Calculated properties

Compound	System	Method	Remark	sum of the two in-plane components of the infrared intensity per cell [km/mol]
otherwise H-passivated Si(001)-(2×1) surface	band of the Ge-H stretch of GeH bonded to Ge and two Si (one mode per cell) at the reacting site after the step SbH3(g) → SbH2* + H* (at the two atoms of one dimer (bare Ge and bare Ge)), 2.4 nm² cell	DFT (PBEsol)	not checked against measurements; the product may have lower forms; rough, from few k-points	35